DFT results

r2SCAN + T-matrix and Boltzmann transport predicts that Mn incorporated on the Ga sublattice (MnGa) in beta-Ga2O3 (octahedral Ga site, charge state +1, 3 unpaired electrons, no free-carrier scattering, 1×10²⁰ cm⁻³, direction-averaged) (remark: this method missed its lab check on dopants that give free carriers; the defect's scattering is probably a little low; leaves out scattering by the defect's spin or reorientation) has a kL (T = 200 K) of 29.4 W/(m K), a kL (T = 400 K) of 12.9 W/(m K) and a kL (T = 600 K) of 8.39 W/(m K).

PBEsol ΔSCF on r2SCAN+rVV10 geometries gives a surface Ti atom (bonded to 5 O, and to O of the adsorbate; 1.6 Å below the adsorbate-free surface's top heavy atom) beside the adsorbed product of the step OH* + HCOOH → O2CH* + H2O on hydroxylated anatase TiO2(001) at a terminal OH coverage of 4.7 nm⁻² (coverage 0.78 × 10¹⁴ cm⁻²) (remark: the real surface's full reconstruction is left out; its calibration, in a metal, may not carry over; the product may have lower forms; less sure for a transition metal in a compound) a Ti 2p3/2 core ionization energy (relative to the vacuum level of the surface with no adsorbate, calibrated using one experimental peak) of 463.16 eV.

r2SCAN gives a defect pair of Li in an interstitial position and Mg incorporated on the Si sublattice (Li(i)–Mg(Si)) in quartz (O2Si) (P3_221) (net spin moment: 1 μB for charge +2, 2 μB for charge +1, metastable defect configuration for charge +1) (remark: it has rearranged away from the named sites; the same atoms are lower as another defect; a lower electronic state was found; one vibration describes it poorly; one charge would lose its carrier to a band; from an extrapolated curve; such barriers missed their lab check, and real ones can be far lower) a ΔEb for electron capture, q = +2 (classical, from potential energy curves along the configuration coordinate) of 0.71 eV, an activation barrier for capture of an electron at charge +2, Marcus model of 0.68 eV and a Marcus hole-capture barrier, q = +1 of 1.02 eV.

ωB97M-V/SMD//B3LYP-D4 predicts that HF-mediated aqueous Si-O bond scission in Si(OH)3-OSi(CH3)3, modelling a silylated oxide or a low-k film (3 additional explicit H₂O, etchant at 1 mol L⁻¹, associative reaction path) (remark: this method missed its lab check) has a Gibbs free energy barrier at 25 °C (largest rise from the reactants or any preceding minimum) of 62.7 kJ/mol, a log10 of the reaction rate per bond in 1/s from the Eyring equation at 25 °C with 1 M etchant of 1.8 and a decimal logarithm of the second-order Eyring rate coefficient per bond in dm³ mol⁻¹ s⁻¹ at 25 °C and infinite dilution of 1.8.

r2SCAN+rVV10 predicts that a C atom (in C4H10AlO; bonded to 3 H and C; one of 2 alike) of the adsorbed product of the step AlMe2(OiPr) → AlMe(OiPr)* + Me* on uncovered (111) face of copper (coverage 1.14 × 10¹⁴ cm⁻²) (remark: the product may have lower forms) has a min. C-H bond distance of 1.09 Å, a longest C–H bond length of 1.10 Å, a bond length d(C-C) of 1.51 Å and a height along the surface normal, measured from the adsorbate-free slab's topmost heavy atom of 3.4 Å.

PBEsol on HSE06 geometries gives Ag on Ge's site in rutile GeO2 (P42/mnm) (charge 0, spin 1/2, about D2h symmetry, nucleus: Ag with 6 O at 1.96 to 2.05 Å, part of the defect and with the most spin) an atomic spin population (Voronoi partitioning) of 0.379 electrons.

RPBE//r2SCAN+rVV10 gives the etch reaction CaF2(s) + PMe3(g) → CaF2(PMe3)(g) of bulk crystalline CaF2 (Fm-3m) (remark: only r2SCAN+rVV10 has a lab check's verdict) a net reaction energy per atom removed of 2.57 eV.

r2SCAN predicts that an O vacancy with added 2 F near the interface of SiO2 on Si0.5Ge0.5(001) strained to Si (0.3 angstroms inside the Si0.5Ge0.5 from interface 1) (remark: one site in one model; shallow levels aren't counted) has a thermodynamically stable charge state for all Fermi levels in the Si0.5Ge0.5 gap of 0.00 e.